First-principles data

According to PBE, a neutral palladium-on-cobalt antisite in L12-ordered CoPd₃ (32-atom simulation cell) has a mean outward relaxation of the nearest neighbours around the defect of 0.041 Å and a maximum host-atom displacement Δr_max of 0.041 Å.
At the PBEsol level, a two-dimensional (2D) nanosheet of yttrium monochloride (R-3m, no. 166) (1L) shows an E_vac − E_F of 4.83 eV.
At the r2SCAN level, the (110) surface of chalcopyrite ZnSiP2 (I-42d) (5.7 Å film) shows a specific surface energy of 1.01 J/m².
At the SevenNet-l3i5 (machine-learned potential) level, a neutral O interstitial in HfRuP (P31m) (27-atom cell, from the pure elements) shows a formation enthalpy of -0.70 eV.
At the LDA level, the (11-20) TaWN₂ surface (P3m1, no. 156) (d_slab = 7.6 Å) shows an E_vac − E_F of 3.75 eV.
According to SevenNet-0+D3(BJ) (machine-learned potential), the (11-20) MgZnO₂ surface (P3m1, no. 156) (d_slab = 6.5 Å) has a specific surface energy of 1.45 J/m².
At the PBEsol level, the (100) surface of Ge5Sn (I-4m2) (6.2 Å film, hydrogen-capped) shows an E_vac − E_VBM of 4.48 eV.
According to r2SCAN, a two-dimensional (2D) nanosheet of MnP₂SnSe₅S has a magnetic moment per atom of 0.50 μB/atom.
According to r²SCAN+rVV10, a two-dimensional (2D) nanosheet of W₄S₃O₅ (Cm, no. 8) (1L) (remark: doubtful) has a conduction band minimum below the vacuum level of 3.93 eV.
According to r2SCAN, Na₂LiNi₃O₆ (P-1, no. 2) has a magnetic moment per atom of 0.25 μB/atom.
According to r2SCAN, the (110) Nb₂Mo₃ surface (C2/m, no. 12) (d_slab = 12.7 Å) has a mean NN distance of 2.678 Å, a slab thickness d between the centres of the outermost atoms of 11.59 Å and a closest atom–atom distance of 2.577 Å.
According to PBE, MgSnBi₂ (R3m, no. 160) has a unit-cell edge length a of 4.844 Å and a lattice parameter c of 22.68 Å.